Simulation summary

HSE06 hybrid DFT predicts that diffusion of interstitial manganese in alpha-Al₂O₃ [R3̄c, rhombohedral] (path: the lowest for long-range travel within one plane, charge +1) (remark: a change of spin could lower the barrier; not checked against measurements) has a migration energy ΔEm of 2.65 eV. RPBE at r2SCAN's lattice gives Hf on Al's site next to Si on Al's site in wurtzite AlN [P63mc] (charge 0, C1 symmetry) a ⟨d(Si–N)⟩ over 3 N neighbors of the defect Si of 1.833 Å. RPBE//r2SCAN+rVV10 gives the etch step (*O)2Si(OH)2 + H2O(g) → (*O)Si(OH)3 + *OH (H2O breaking the Si-O back bond, with a neighbouring group of the surface as the proton's relay; once the site has reacted with 1 H2O) on a-Si₂N₂O slab carrying 1.7 NH₂, 3.4 OH and 3.4 NH per nm² of surface (initial coordination shell of the reacting Si: 4 O at 1.60, 1.63, 1.63 and 1.63 Å, scissile bond 1.63 Å, supercell area 1.18 nm²) (remark: not checked against measurements; one patch of a glass that a learned potential made; one site of one small amorphous model; the surface is metastable, as it has a lower form) a binding energy of the reactant to the surface (negative if bound) of -0.43 eV and a ΔE_rxn (separated reactants → product, best site found) of -1.12 eV. PBE0-D3(BJ)//ωB97X-D3(BJ) gives the gas-phase dissociation Hf(OMe)3(OSiMe3) → Hf(OMe)2(OSiMe3) + OCH3 (remark: not checked against measurements) an energy required to break the bond at T = 0 K of 4.93 eV. r2SCAN meta-GGA gives interstitially incorporated Fe close to where the SiO₂ film meets the Si(001) substrate in model 2 (1.5 Å from interface 1 into the Si, q = +2: bonded to 4 O, q = -2: bonded to 6 Si) (remark: one site in one model; includes a wider rearrangement of the stack; its rebonding leaves an atom further out short of a bond; the defect moves or rebonds away from this site) an effective correlation energy U_eff at charge state -1 of 0.13 eV. DFT (PBEsol) predicts that a 2-atom niobium cluster supported on bare β-Mo₂N(001) (lowest total energy among the structures sampled, no cluster-surface reaction) (remark: the same calculation in r2SCAN+rVV10 missed its lab check; rests on an intact structure that is metastable against reacting with the surface; the program warned about an electronic state) has an average energy per atom needed to remove all atoms of the cluster from the surface to vacuum as free atoms of 6.37 eV. PBEsol at r2SCAN's lattice gives the Be_Ga–Fᵢ complex in alpha-GaN (charge -1, Cs symmetry, local vibrational mode: the highest of 7, shared by the defect's Be and F) a harmonic vibrational frequency of 802 cm^-1. r2SCAN on r2SCAN+rVV10 geometries gives a Ti atom (in C4H13N2OTi; bonded to O and 2 N, and to 2 O of the surface) of the adsorbed product of the step O-Ti(NMe2)3* + H2O → O-Ti(NMe2)2(OH)* + HNMe2 (earlier: Ti(NMe2)4 binds at O-H and loses NMe2 as HNMe2) on amorphous InGaZnO4 with 6.9 OH per nm² (coverage 0.86 per nm²) (remark: one small patch, and a learned potential made the glass; the surface is metastable, as it has a lower form; the product may have lower forms) a Bader atomic charge q(Ti) in the electronic ground state of 2.18 e, a final-state partial charge on Ti from Bader analysis, including the charge of the core hole of 1.95 e and an increase in the adsorbate's Bader electron population with the core hole (an overestimate of the charge transfer) of 0.50. ωB97X-D3(BJ) gives the B(CH₃)₃ + O → B(CH₂)(CH₃)₂ + OH abstraction transition state in the gas phase (reaction path with spin multiplicity 3) a bond-breaking C···H distance of 1.26 Å, a Mayer bond order of the breaking C–H bond of 0.60, an incipient O–H bond distance of 1.28 Å and a Mayer bond order of the incipient O···H bond of 0.41. r2SCAN+rVV10//rev-vdW-DF2 gives SiHI₂/Si-terminated Mo₃Si(110) with an O precoverage of 5.9 nm⁻² (cell cross-section 1.35 nm^2) (remark: the same calculation in rev-vdW-DF2 missed its lab check on clean surfaces; the layer rearranges into a higher form than its reference, and a lower one may exist; an adsorbed state may be short-lived) an adsorption energy difference from the bare surface (positive if weaker) of 0.18 eV. r2SCAN meta-GGA predicts that a Ga atom (bonded to 4 O; 2.43 Å from the defect) at interstitial H (charge +1; as a hydroxyl; nearest metals Ga at 2.4 Å, Ga at 2.5 Å, Ga at 2.9 Å, Ga at 3.0 Å and Ga at 3.0 Å) in amorphous Ga-Zn-O with Ga:Zn = 5:1 (remark: such values missed their lab check; a learned potential made the glass) has a ⁷¹Ga quadrupolar coupling constant C_Q of -12.9 MHz and an asymmetry parameter η of the electric field gradient tensor of 0.40. HSE06 hybrid DFT gives the Y_Hf–Hᵢ complex in ordered Hf₀.₅Zr₀.₅O₂ [Pc, monoclinic] (polar orthorhombic phase, Hf and Zr in alternate (001) planes, charge -1, spin 1/2, about C1 symmetry, nucleus: Zr with 7 O at 2.03 to 2.30 Å, 3.55 Å from the atom with the most spin) (remark: hardly checked against measurements for such a metal; this charge is never the stable one; the orbital term is left out, and may be large; the isotropic part lacks core polarization) a ⁹¹Zr anisotropic hyperfine coupling constant b (A∥ = a + 2b) of -0.71 MHz. r2SCAN+rVV10//rev-vdW-DF2 gives ligand dissociation Rh(CH₃C(O)CHC(CH₂)O)(C₂H₄)₂* → Rh(C₂H₄)₂* + CH₃C(O)CHC(CH₂)O* on the (100) facet of Rh (remark: this method puts whole depositions too far uphill) a reaction energy for separately adsorbed reactants and products of -0.76 eV. rev-vdW-DF2 gives the conversion of Ru(acac)2(CO)₂* to co-adsorbed Ru(CH₃C(O)CHC(CH₂)O)(acac)(CO)₂* and H* on Ru(0001) covered beforehand with 5.7 NH per nm² (1.59 nm² cell, acac: acetylacetonate) (remark: this method missed its lab check on clean surfaces' barriers; any barrier to entering the layer is left out) an apparent activation energy relative to the gas-phase reactant of -2.15 eV. HSE06 hybrid DFT predicts that the F_O–Hᵢ complex in cubic Y₂O₃ [Ia3̄, cubic] (charge -1, spin 1/2, about C1 symmetry, nucleus: Y with 6 O at 2.25 to 2.37 Å, 3.74 Å from the atom with the most spin) has a Voronoi spin population of the atom of 0.129 electrons, a s contribution to the site's PAW-sphere spin magnetisation of 0.005 electrons, a p-projected spin magnetization within the atom's PAW sphere of 0.020 electrons, a d-orbital spin population in the atom's PAW sphere of 0.060 electrons and an atomic f spin population ρf (PAW sphere) of 0.004 electrons. HSE06 on r2SCAN geometries gives an O atom (bonded to 1 In and 2 Ga; 3.01 Å from the defect) at interstitial H (charge +1; as a hydroxyl; nearest metals Ga at 2.4 Å, In at 2.6 Å, In at 2.7 Å, In at 3.0 Å and Ga at 3.1 Å) in amorphous In-Ga-O with In:Ga = 1:2 (remark: such values missed their lab check; a learned potential made the glass) an electric quadrupole coupling constant C_Q of the O-17 nucleus of 4.83 MHz. HSE06 hybrid DFT gives an O interstitial near the Al₂SiO₅/GaN(0001) interface (1.3 Å into the GaN from interface 2, the N face, (000-1), of GaN against Al2SiO5, bonded to 4 Ga at charge +2, bonded to 3 Ga at charge -2) (remark: one site in one model; this method missed its lab check) a 14N isotropic hyperfine interaction at the main spin-bearing atom, charge state +1 of 39.4 MHz. r2SCAN meta-GGA predicts that Be on Si's site at the 90° Shockley partial in Si [Fd3̄m, cubic] (Burgers vector 1/6⟨112⟩, line along ⟨110⟩, glide plane (111), core structure: glide set, with the single-period reconstruction, one defect per 15.4 Å of line) (remark: not checked against measurements) has a Fermi level above the bulk VBM at which the defect at the core changes between charge states 0 and -1 of 0.44 eV, a Fermi level above the bulk VBM at which the defect in the bulk changes between charge states 0 and -1 of 0.10 eV and a Fermi level above the bulk VBM at which the defect in the bulk changes between charge states -1 and -2 of 0.29 eV. HSE06 hybrid DFT gives the Al_Si–Si_C complex in 4H-SiC [P6₃mc, hexagonal] (lowest-energy configuration for each charge state) (remark: not checked against measurements) a variation in defect formation energy with Fermi level at the top of the valence band, charge state +1, isotropic volume change of -1.5% of 324 meV, a variation in defect formation energy with Fermi level at the top of the valence band, charge state +1, isotropic volume change of +1.5% of -322 meV, a formation enthalpy change of the defect in charge state +1 with -2% equibiaxial strain in the (001) plane, Fermi energy at the valence-band edge of 1348 meV, a formation enthalpy change of the defect in charge state +1 with +2% equibiaxial strain in the (001) plane, Fermi energy at the valence-band edge of -1100 meV, a ΔE^f (q = +1, EF = Ev, σ ∥ [100], ε = -1%) of 312 meV and a ΔE^f (q = +1, EF = Ev, σ ∥ [100], ε = +1%) of -207 meV. HSE06 on r2SCAN geometries predicts that an O atom (bonded to 3 In and 1 Zn; 3.89 Å from the defect) at an O vacancy holding one H (charge +1; as H on metal; the missing O was bonded to 4 In; nearest metals In at 1.9 Å, In at 2.1 Å, In at 2.4 Å, In at 2.6 Å and In at 3.3 Å) in amorphous In-Zn-O with In:Zn = 2:1 (remark: such values missed their lab check; a learned potential made the glass) has an electric quadrupole coupling constant C_Q of the O-17 nucleus of 3.69 MHz. r2SCAN ΔSCF on r2SCAN+rVV10 geometries gives a surface F atom (bonded to Hf; 0.5 Å below the adsorbate-free surface's top heavy atom) beside intact adsorbed HF on fluorinated (1̄11) surface of monoclinic HfO₂ with 18.3 F atoms per nm² (areal coverage of 0.76 per square nanometer) (remark: its lab check passed, but had no case like this; the surface is metastable, as it has a lower form; a bond of the surface opens) an EB(F 1s) (adsorbate-free surface E_vac = 0, calibrated to one experimental line) of 691.19 eV. r2SCAN+rVV10//rev-vdW-DF2 predicts that atomic H adsorbed on Si-terminated NbSi2(10-12) precovered with 5.2 Cl per nm² (1.53 nm² cell) (remark: the same calculation in rev-vdW-DF2 missed its lab check on clean surfaces) has a formation energy referenced to gas-phase H₂ of -0.21 eV and an adsorption energy difference from the bare surface (positive if weaker) of 0.33 eV. optB86b-vdW on r2SCAN geometries gives the Os_Ni defect in NiSi [Pnma, orthorhombic] (remark: not checked against measurements) a heat of solution of osmium (references: bulk Os and bulk Ni) of 0.47 eV. r2SCAN meta-GGA gives a free-standing 1.91 nm thick (111) film of TaN [Fm-3m] (15 atomic layers, both faces Ta-terminated) a DOS at EF of 0.400 states/(eV atom). DLPNO-CCSD(T)/CBS//B3LYP-D4 plus ωB97M-V/SMD solvation gives HF attack on a Si(OH)₂F-OSiH₃ cluster representing SiO₂ with Si–O bond rupture in aqueous medium (with 4 extra explicit water molecules and 1 M etchant, via an associative route) (remark: this method missed its lab check) a Gibbs free energy of the reactant complex relative to the separated reactants at 25 °C of 34.7 kJ mol⁻¹, a Gibbs free energy of the first transition state (Si-F bond formation) relative to the separated reactants at 25 °C of 48.7 kJ mol⁻¹, a ΔG of the first intermediate (adduct) vs. separated reactants at 25 °C of 23.0 kJ mol⁻¹, a ΔG of TS2 vs. separated reactants (H transfer, 25 °C) of 46.7 kJ mol⁻¹, a G_rel of intermediate 2 (adduct, 25 °C, reference: reactants at infinite separation) of 40.3 kJ mol⁻¹ and a ΔGPC relative to isolated reactants (T = 25 °C) of 15.7 kJ mol⁻¹. ωB97X-D3(BJ) gives the gas-phase proton-transfer reaction TaI₅ + CH₃SH → Ta(CH₃S)I₄ + HI an activation entropy at 298 K and 1 bar relative to the separated reactants on the singlet surface of -167.1 J/(mol K) and a zero-point energy correction to the activation enthalpy from separated reactants (singlet pathway) of -4.5 kJ mol⁻¹. ωB97M-V//r2SCAN+rVV10 predicts that the reaction HfI2* + 2 F* → HfF2I2(g) at the added Hf atom (originally bonded to 6 F) on (100) surface of HfF₄ with one extra HfF₄ unit (1.52 nm^2 surface supercell) (remark: not checked against measurements) has a desorption energy (E_des) of the etch product of 2.06 eV. HSE06 ΔSCF on r2SCAN+rVV10 geometries predicts that a Br atom (bonded to Hf; Br-Hf 2.50 Å; one of 2 alike) of intact adsorbed HfBr4 on amorphous SiO2 with 2.1 OSiMe3 and 2.1 OH per nm² (coverage 0.69 per nm²) (remark: its lab check passed, but had no case like this; one small patch, and a learned potential made the glass; the surface is metastable, as it has a lower form) has an EB(Br 3d5/2) (adsorbate-free surface E_vac = 0, calibrated to one experimental line) of 73.76 eV. optB88-vdW//rev-vdW-DF2 predicts that the surface reaction Mo(C₆H₆)(CO)₃(ads) → Mo(C₆H₆)(CO)₂(ads) + CO(ads) on NH-covered Mo(110) (9.1 NH per nm²) (cell cross-section 1.75 nm^2) (remark: the same calculation in rev-vdW-DF2 missed its lab check on clean surfaces' barriers; the barrier may be too high, as the path starts above the reactants' lowest state; counts from the reactant's rearranged layer; the top may be too high, as its layer is in a higher form than the reactant's) has an apparent activation energy relative to the gas-phase reactant of -2.29 eV and a change in apparent activation energy relative to the clean surface, both measured from the gas phase of 2.28 eV. HSE06 hybrid DFT gives C on Ge's site next to S on Ge's site in diamond-cubic Ge [Fd-3m] (at the measured lattice, charge +1, spin 1/2, about C3v symmetry, nucleus: Ge with 1 C at 2.00 Å and 3 Ge at 2.46 to 2.50 Å, 2.0 Å from the atom with the most spin, mean of 3 alike) a Voronoi spin population of the atom of -0.012 electrons, a s contribution to the site's PAW-sphere spin magnetisation of -0.004 electrons, a p-projected spin magnetization within the atom's PAW sphere of -0.021 electrons and a d-orbital spin population in the atom's PAW sphere of 0.011 electrons. HSE06-D3(BJ)//r2SCAN+rVV10 with a ωB97M-V cluster correction predicts that the etch step (*N)3Si(NH2) + HF(g) + H2O(g) → (*N)3SiF + H2O(g) + NH3(g) (HF replacing NH2, with H2O as the proton's relay) on β-Si₃N₄(101̄0) (NH₂: 4.5 nm⁻², NH: 4.5 nm⁻²) (supercell cross-section 1.32 nm²) (remark: r2SCAN+rVV10 missed its lab check on barriers) has a transition-state energy minus the sum of the isolated reactant energies of -0.82 eV and a reverse barrier height measured from the adsorbed product state of 1.12 eV. TASK on r2SCAN geometries gives S-substituted ZnO (P63mc, O-site dopant fraction 1.39%, dopant density 5.9×10²⁰ cm⁻³) (neutral dopants arranged periodically, fixed undoped r2SCAN cell, without spin-orbit interaction) (remark: not checked against measurements) a host-band free-carrier count per dopant of 0.00.